Calculated properties

Within GGA-PBEsol, MnU2O6 (space group P42/mnm) is found to have a magnetic moment of 0.8 Bohr magnetons per atom.
Within r2SCAN+U, Ni$_2$LiO$_4$ (space group P4$_1$22) is found to have a magnetic moment of 0.1 Bohr magnetons per atom.
Within r²SCAN, NaMoS2 (space group C2/c) is found to have a magnetic moment of 0.0 Bohr magnetons per atom.
PdLu$_2$BaO$_5$ (space group P4/mbm) was studied in r²SCAN, where its magnetic moment equals 0.0 Bohr magnetons per atom.
PdHgNa$_4$F$_8$ (space group Cmmm) was studied in r²SCAN, where its magnetic moment equals 0.0 Bohr magnetons per atom.
Hg$_2$OF$_2$ (space group Cmcm) was studied in r²SCAN, where its magnetic moment equals 0.0 Bohr magnetons per atom.
Within GGA-PBE, ZrGeO$_4$ (space group I4$_1$/amd) is found to have a magnetic moment of 0.0 Bohr magnetons per atom.
Ca2YAs2 (space group P-3m1) was studied in GGA-PBE, where its magnetic moment equals 0.0 Bohr magnetons per atom.
ScTi2B2O (space group Cmmm) was studied in GGA-PBE, where its magnetic moment equals 0.0 Bohr magnetons per atom.
Eu2VO4 (space group I4/mmm) was studied in GGA-PBE, where its magnetic moment equals 1.7 Bohr magnetons per atom.
Within r²SCAN, wurtzite MnO is found to have a magnetic moment of 0.0 Bohr magnetons per atom.
orthorhombic-I ZrO$_2$ (space group Pbca) was studied in HSE, where its magnetic moment equals 0.0 Bohr magnetons per atom.
anyuiite (Pb$_2$Au) was studied in r²SCAN, where its magnetic moment equals 0.0 Bohr magnetons per atom.
Ni$_4$EuLaP$_4$ (space group P4/mmm) was studied in r²SCAN, where its magnetic moment equals 0.0 Bohr magnetons per atom.
Within GGA-PBE, Mn3Nb6O11 (space group P-3m1) is found to have a magnetic moment of 0.2 Bohr magnetons per atom.
Within r²SCAN, La2Fe5Ge2 (space group R-3m) is found to have a magnetic moment of 0.5 Bohr magnetons per atom.
PdAg$_2$Br$_6$ (space group C2) was studied in r²SCAN, where its magnetic moment equals 0.0 Bohr magnetons per atom.
LiRbO (space group P4/nmm) was studied in r²SCAN, where its magnetic moment equals 0.0 Bohr magnetons per atom.
CoSr$_2$B$_2$O$_7$ (space group P$\bar{4}$2$_1$m) was studied in r²SCAN, where its magnetic moment equals 0.0 Bohr magnetons per atom.
Within r²SCAN, CrNaO$_2$ (space group I$\bar{4}$) is found to have a magnetic moment of 0.8 Bohr magnetons per atom.
Within HSE06+D3, ZrSe$_2$ (space group P$\bar{3}$m1) is found to have a magnetic moment of 0.0 Bohr magnetons per atom.
Within r2SCAN+U, Co$_2$MgSrO$_6$ (space group C2/c) is found to have a magnetic moment of 0.0 Bohr magnetons per atom.
Within r²SCAN, HgLaCsTe$_3$ (space group Cmcm) is found to have a magnetic moment of 0.0 Bohr magnetons per atom.
Within r2SCAN0, LiPO$_3$ (space group C222$_1$) is found to have a magnetic moment of 0.0 Bohr magnetons per atom.